Calculated properties

Crystal, Symmetry, Method, K_0 [GPa]
MgSc2Hf3N6, C2/m, r²SCAN, 230
Zr2ZnSi, Amm2, r²SCAN, 132
CuAuSb, P4/nmm, r²SCAN, 103
Sc8CN3S4, R-3m, r²SCAN, 143
ordered VW1.5Mo1.5, Immm, r²SCAN, 271
ScMoO4, Pbcn, r2SCAN+U, 184
Nb5Ir4Pt, P4/mmm, r²SCAN, 269
K2SnAs2Se6, P-3, r2SCAN+rVV10, 29